Simulation summary

TiVSi₄ (0 1 0) [Amm2] (5.2 Å film) was studied in PW91, where its WF equals 4.54 eV. Within PW91, the (010) surface of YNbO4 [P2/c] (10.8 Å film) is found to have an ionization potential (IP) of 7.07 eV. Pb₃SSe₂ (0 0 1) [Immm] (12.8 Å film) was studied in DFT-LDA (remark: doubtful: it includes the strain energy of another functional's geometry), where its surface energy γ equals 0.50 J/m2. Mn incorporated on the Co sublattice in FeCoNi [I4mm] (1 in 9) was studied in GGA-PBEsol, where its N(E) within ~0.4 eV of EF equals 1.090 states/eV per atom, its spin polarisation of the electronic states near the Fermi level equals -41.50 %, its total magnetization of the cell equals 44.78 μB and its largest local magnetic moment (spin contribution) equals 2.808 μB. Within MEAM (force field), Si₃C₅ [P4̄3m] is found to have a polycrystalline shear modulus in the Voigt-Reuss-Hill approximation of 168.2 GPa, a VRH Young's modulus of 389.9 GPa, an alloy formation energy referenced to the Fd3̄m phases of silicon and carbon of -128.1 meV/atom, a Voigt-Reuss-Hill Poisson ratio ν_VRH of 0.159, a Vickers hardness (empirical model) of 25.39 GPa and a longitudinal wave speed cL in a polycrystal of 10.85 km/s. A neutral O vacancy in SrTiO₂Se [P4mm] (30-atom cell) was studied in GGA-PBEsol (remark: doubtful: the moment doesn't fit the electron count, so bands are partly filled on this k-mesh), where its total magnetization of the cell equals 1.487 μB and its largest local magnetic moment (spin contribution) equals 0.172 μB. Within PET-OMat-S (machine-learned potential), a neutral Si vacancy in seifertite (SiO₂) (24-atom cell, Si-rich) is found to have a ΔEf of 12.91 eV. Within PBEsol+D3, a neutral Ag vacancy in AgCuO [Cmme] (24-atom cell, from the pure elements) (remark: doubtful: it includes the strain energy of another functional's geometry) is found to have a ΔEf of 1.54 eV. ordered Sn₀.₁₂₅Si₀.₈₇₅C [F4̄3m] was studied in DFT-LDA, where its formation energy from the elements equals -0.08 eV per atom. Within PW91, neutral Ge on the Si site in ordered Si₀.₅Ge₀.₅ [Cmc2₁] (under +2.4% of biaxial strain in the (10-10) plane, 32-atom cell, Ge-rich) (remark: doubtful: it includes the strain energy of another functional's geometry) is found to have a ΔEf of 0.05 eV. β-FeB (0 0 1) (6.0 Å film) was studied in GGA-PBE, where its surface energy γ equals 2.70 J/m2. When ZnS (phase not stated) is measured, the electron affinity is 3.9 eV (300 K). Within HSE06@PBE, 6H-ZnS (101̄0) [P6₃mc] (7.5 Å film) is found to have a CBM depth below vacuum of 3.60 eV.